Computed values

transfer of one fluorine atom from adsorbed Mo(NH<sub>3</sub>)F to the Mo/N-terminated β-Mo<sub>2</sub>N(001) surface to leave adsorbed Mo(NH<sub>3</sub>) by RPBE//rev-vdW-DF2 (remark: this method puts whole depositions too far uphill) -> reaction energy at infinite separation of the adsorbed species 0.14 eV